harmonic transition-state theory on RPBE//rev-vdW-DF2 gives PF3* → PF2* + F* on the Si-terminated (10-11) surface of hexagonal MoSi2 a log10 k_fwd (s⁻¹) at 200 °C of 7.6, a log10 k_fwd (s⁻¹) at 300 °C of 8.4, a log10 k_fwd (s⁻¹) at 400 °C of 9.1 and a log10 of the reactive uptake coefficient per gas-surface collision at T = 300 °C of -5.7. DFT-HSE06 predicts that the molecular H2 interstitial defect in amorphous InZnO (In/Zn = 1/5) (mean over sites beside voids) (remark: a learned potential made the glass; not checked against measurements) has a barrier height of the easiest single hop taking H2 to one H on metal and an OH group, charge state 0 of 0.46 eV and a barrier height of the easiest single hop of H2 to a new site, charge state 0 of 0.68 eV. rev-vdW-DF2 gives solid Hf(C7H15N2O)4 (C7H15N2O has SMILES CCN(C)C([O-])=NC(C)C) (molecular crystal, space group P21/c, 4 formula units per primitive cell) a calculated density of 1.461 g/cm^3 and a lattice parameter (unique axis) of 19.379 Å. DFT-r2SCAN gives an In atom (bonded to 6 O at 2.12 to 2.41 Å) in amorphous In-Zn oxide (In:Zn = 2:1) (defect-free, quenched sample 1) (remark: such values missed their lab check, which had only other elements; a learned potential made the glass) a ¹¹⁵In nuclear quadrupole coupling constant (C_Q) of -193 MHz and a η (EFG) of 0.29. r2SCAN+rVV10 gives a shorted parallel-plate capacitor made of (0001)-oriented WZ Al0.67Sc0.33N and (111)-oriented, titanium-terminated TiN electrodes (8 cation planes thick, ordered alloy with zigzag chains of the rarer cation, rock-salt TiN strained to fit the film, abrupt single-domain model, at the interface that the polarization points away from) (remark: not checked against measurements; the electrode is strained by up to 5.6%) an areal density of Sc(film)–Ti(electrode) contacts of 14.5 per nm², a minimum distance between Sc in the film and Ti in the electrode of 2.69 Å and an average length of interfacial contacts between Sc atoms of the film and Ti atoms of the electrode of 3.18 Å. r2SCAN+rVV10 on rescaled PBEsol geometries gives the close-packed A-step edge (square microfacet) on the (111) face of CoSi2 (fluorite structure, unreconstructed, terrace ending in a whole Si-Co-Si layer, one layer high, from the vicinal (223) surface with terraces 15.2 Å wide, lowest-energy edge termination in PBEsol at midway chemical potentials, whose least coordinated atom is Si with 5 neighbours, with 1 more Si atom per period than the crystal and its terraces would have) (remark: such dipoles came out smaller than the few measured ones) a step dipole per period along the edge (positive values lower the work function) of 0.298 D. LAK ΔSCF on r2SCAN geometries predicts that a Zn atom (neighbours O at 2.00, 2.12, 2.14 and 2.15 Å; H at 1.72 Å; nearest metal In at 3.07 Å; 1.72 Å from the defect) at an O vacancy holding two H (charge +2; as one H on metal and a hydroxyl; the missing O was bonded to 2 Ga and 1 Zn; nearest metals Ga at 2.0 Å, Zn at 2.1 Å, Ga at 2.5 Å, Ga at 3.1 Å and In at 3.4 Å) in am-InGaZnO4 (remark: not checked against measurements; a learned potential made the glass; without the cell's charged background, about 0.2 eV higher per unit of positive charge) has a ΔEB(Zn 2p) with respect to the pristine-film Zn average of 0.16 eV. HSE06 on r2SCAN+rVV10 geometries gives Ba-substituted polar orthorhombic HfO2 with Ba on 3.12% of cation sites and 1.56% of the O sites vacant to compensate it (stress-free, one quasi-random Hf31BaO63 cell, uniform polarization reversal through the tetragonal structure) a calculated Eg (at the transition state) of 5.62 eV.